Computed values

Within GGA-PBE, Y2NiAlO6 (P4/mmm) (at 4.5 GPa) (remark: doubtful) is found to have a magnetic moment of 0.04 μ_B/atom.